Computed values

an unsupported (010) nanosheet comprising 4 cationic layers of orthorhombic Pca21-ZrO2 (polar axis along c, clean surfaces) was studied in PBEsol on r2SCAN+rVV10 geometries (remark: not checked against measurements; it may have no barrier to the lower form; only metastable), where its surface energy (mean of both faces) equals 1.69 J/m2, its energy relative to the bulk monoclinic (P21/c) phase equals 759.7 meV per cation and its magnitude of the difference between its faces' vacuum levels equals 0.00 eV.

An O atom (bonded to 2 Ga and 1 Zn; 3.66 Å from the defect) at interstitial H (charge -1; as a hydroxyl; nearest metals Ga at 2.4 Å, Zn at 2.5 Å, Zn at 2.6 Å, Zn at 2.6 Å and Ga at 2.7 Å) in amorphous GaZnO_x (Ga/Zn = 2/1) was studied in LAK on r2SCAN geometries (remark: such values missed their lab check; a learned potential made the glass; metals trap two of the electrons; includes a lasting rearrangement of the glass), where its quadrupole coupling C_Q of ¹⁷O equals 4.91 MHz.

Within r2SCAN+rVV10, an I atom (bonded to Hf; accepting an H bond from N; one of 3 alike) of intact adsorbed HfI4 on amorphous Si2N2O slab with 1.7 NH2/nm², 3.4 OH/nm² and 3.4 NH/nm² on its surface (surface coverage 0.85 nm⁻²) (remark: one small patch, and a learned potential made the glass; the surface is metastable, as it has a lower form; a bond of the surface opens) is found to have a bond length I-Hf of 2.81 Å, a hydrogen-bond length from H to its acceptor (accepted from N) of 2.93 Å and a height above the adsorbate-free surface's top heavy atom of 1.0 Å.

The Ti-F pair (Ti_Mg–F_O) in rock-salt MgO (charge 0, spin 3/2, about Cs symmetry, nucleus: O with 6 Mg at 2.09 to 2.14 Å, 4.58 Å from the atom with the most spin, mean of 2 alike) was studied in r2SCAN on HSE06 geometries (remark: in a test radical the isotropic part was over 25% off the all-electron value), where its isotropic ¹⁷O hyperfine coupling a equals -1.98 MHz and its axial ¹⁷O hyperfine coupling b (A∥ = a + 2b) equals -0.16 MHz.

Within LAK on r2SCAN geometries, an O atom (bonded to 3 In and 1 Zn at 1.98 to 2.35 Å) in amorphous InZnO_x (In/Zn = 2/1) (defect-free, melt-quenched sample 5) (remark: such values missed their lab check; a learned potential made the glass) is found to have a quadrupole coupling C_Q of ¹⁷O of 1.84 MHz.

Interstitial Ir (Ir_i) in sapphire (Al2O3) (charge +3, atom: Ir with 6 O at 1.98 to 2.08 Å and 2 Al at 2.26 to 2.56 Å, part of the defect) was studied in HSE06 ΔSCF on r2SCAN geometries (remark: such values missed their lab check, which had only other elements; metastable, as the same atoms form a lower defect; the frozen core may make Ir's shifts too large), where its core-level Ir 4f binding-energy shift (relative to Ir on Al's site at charge 0) equals 1.91 eV.

An N atom (in Cl3H2NTa; bonded to 2 H and Ta; accepting an H bond from N) of the adsorbed product of the step N-TaCl4* + NH2 → N-TaCl3(NH2)* + Cl (earlier: TaCl5 binds at N-H and loses Cl as HCl) on θ-TaN(0001), with a full layer of NH in the places of the next N (surface coverage 1.12 nm⁻²) was studied in PBEsol ΔSCF on r2SCAN+rVV10 geometries (remark: its lab check passed, but had no case like this; an idealized termination; the slab is probably too thin, so it may be 0.4 eV off; the product may have lower forms), where its core-level N 1s binding energy (from the Fermi level, calibrated to one measured line) equals 398.01 eV and its core-level N 1s binding-energy shift (relative to the substrate's own line) equals -0.22 eV.

Fe on Al's site in luzonite Ga3AlAs4 (space group P-43m) (an ordered alloy, with the pure elements as reservoirs) was studied in HSE06 (remark: a hybrid suits this metal reservoir poorly; not checked against measurements), where its formation energy with Fermi level in mid gap equals 1.28 eV, its most stable charge with Fermi level in mid gap equals -1 e, its formation energy with Fermi level at valence band top (charge 0) equals 1.63 eV and its formation energy with Fermi level at valence band top (charge -1) equals 2.11 eV.